First-principles data

| Crystal | System | Method | Remark | Core-level Zr 3d5/2 binding-energy shift (relative to the substrate's own line) [eV] |
|---|---|---|---|---|
| hydroxylated (-111) surface of monoclinic ZrO<sub>2</sub> (2.3 terminal OH/nm², 2.3 bridging OH/nm², 2.3 H<sub>2</sub>O/nm²) | surface Zr atom (bonded to 6 O; 2.1 Å below the surface's top heavy atom; one of 3 alike) | PBEsol ΔSCF on r2SCAN+rVV10 geometries | its lab check passed, but had no case like this; less sure for a transition metal in a compound | 0.22 |